First-principles data

rock-salt magnesium sulfide in Fm-3m, cubic, +3% [110]/[001] shear strain by GLLB-SC -> theoretical energy gap 5.16 eV
cubic Rb3Sb in Fm-3m by DFT-PBEsol -> ρ_calc 3.742 g/cm^3, mean distance to the closest neighbouring atom 3.791 Å, a 8.756 Å, average nearest-neighbor distance at the 8-coordinate Rb site 3.791 Å; vs expt.: a = 8.84 Å (BiF3 type); Rb3Sb (cubic): density 3.64 g/cm³ (X-ray density)
CuAu-ordered Ga0.5Al0.5As, -2.4% uniaxial deformation along [001] by DFT-PBEsol -> compression modulus 73 GPa
hafnon (hafnium silicate) by DFT-HSE06 -> theoretical energy gap 7.28 eV; vs expt.: HfSiO4 (amorphous): band gap 6.0 eV
trigonal HfTi2CN2 in P-3m1, trigonal by DFT-PBEsol (remark: without LO-TO splitting) -> highest Γ-point phonon frequency 628 cm-1
rutile ZnF2 in P42/mnm, at 3 GPa by GW (G₀W₀@PBE) -> theoretical smallest valence-to-conduction band gap at the same k-point 6.948 eV; vs expt.: ZnF2 (P42/mnm) at ambient pressure: band gap 7.0 eV
hexagonal SrLiP in P63/mmc, hexagonal by DFT-PBEsol -> compression modulus 48 GPa
tetragonal TiSiN in I-4m2, tetragonal by DFT (LDA) (remark: doubtful: it includes the strain energy of another functional's geometry) -> ΔH_f -1.00 eV per atom